First-principles data

Calculations on PdPtAgAl in P4mm with r²SCAN yield an ε″ (interband, 0.5 eV) of 23, an ε″ (interband, 0.75 eV) of 27, an ε″ (interband, 1 eV) of 21, an ε″ (interband, 1.25 eV) of 20, an ε″ (interband, 1.5 eV) of 17 and an ε″ (interband, 2 eV) of 12.
With r2SCAN+rVV10, we obtain for Sn3As2Te6 in P-3 an ε″ (interband, 3 eV) of 20 and an ε″ (interband, 5 eV) of 7.3.
Calculations on TiNbRh2 in P4/mmm with r²SCAN yield an ε″ (interband, 3 eV) of 23 and an ε″ (interband, 5 eV) of 14.
With r²SCAN, we obtain for Zr2NbIn in P4/mmm an ε″ (interband, 0.5 eV) of 64, an ε″ (interband, 0.75 eV) of 49, an ε″ (interband, 1 eV) of 41, an ε″ (interband, 1.25 eV) of 35, an ε″ (interband, 1.5 eV) of 29 and an ε″ (interband, 2 eV) of 23.
Calculations on BaCaAg2In2 in P-3m1 with r²SCAN yield an ε″ (interband, 3 eV) of 6.1 and an ε″ (interband, 5 eV) of 5.1.
Calculations on Sr3Fe2ScO9 in P-3m1 with r2SCAN+U yield an ε″ (interband, 0.5 eV) of 14, an ε″ (interband, 0.75 eV) of 4.0, an ε″ (interband, 1 eV) of 5.2, an ε″ (interband, 1.25 eV) of 4.2, an ε″ (interband, 1.5 eV) of 3.4 and an ε″ (interband, 2 eV) of 3.7.
Calculations on Y2Pd4AlSi3 in P-4m2 with r²SCAN yield an ε″ (interband, 3 eV) of 7.2 and an ε″ (interband, 5 eV) of 7.9.
With r²SCAN, we obtain for Y3Zr3IrTe2 in P-62m an ε″ (interband, 0.5 eV) of 56, an ε″ (interband, 0.75 eV) of 34, an ε″ (interband, 1 eV) of 33, an ε″ (interband, 1.25 eV) of 32, an ε″ (interband, 1.5 eV) of 20 and an ε″ (interband, 2 eV) of 13.